First-principles data

With r2SCAN on HSE06 geometries, we obtain for B on Ga's site next to a vacancy of As in zinc-blende GaAs in F-43m (charge 0, spin 1/2, about Cs symmetry, nucleus: As with 4 Ga at 2.45 to 2.46 Å, 5.87 Å from the atom with the most spin, mean of 2 alike) (remark: this charge is never the stable one; the isotropic part lacks core polarization; in a test radical the isotropic part was over 25% off the all-electron value) a ⁷⁵As isotropic hfcc of 84.1 MHz and a ⁷⁵As anisotropic HFCC (A∥ − A$_{iso}$)/2 of 6.24 MHz. Calculations on an arsenic atom occupying a silicon lattice site complexed with a titanium atom occupying a silicon lattice site (As$_{\mathrm{Si}}$–Ti$_{\mathrm{Si}}$) in 4H-silicon carbide in No. 186 (4H polytype, charge 0, spin 1/2, on the hexagonal site of Si and the quasi-cubic site of Si, about Cs symmetry, nucleus: As with 4 C at 1.89 to 1.94 Å, part of the defect, 3.2 Å from the atom with the most spin) with r2SCAN on HSE06 geometries (remark: the isotropic part lacks core polarization; in a test radical the isotropic part was over 25% off the all-electron value) yield a ⁷⁵As isotropic hfcc of 398 MHz and a ⁷⁵As anisotropic HFCC (A∥ − A$_{iso}$)/2 of 6.79 MHz. Calculations on As on Ge's site next to interstitial H in rutile GeO2 in P42/mnm (charge +1, spin 1/2, about C1 symmetry, nucleus: As with 6 O at 1.80 to 2.21 Å, part of the defect and with the most spin) with hybrid DFT (HSE06) (remark: this charge is never the stable one; the isotropic part lacks core polarization; in a test radical the isotropic part was over 25% off the all-electron value) yield a ⁷⁵As isotropic hfcc of 7589 MHz and a ⁷⁵As anisotropic HFCC (A∥ − A$_{iso}$)/2 of 36.4 MHz.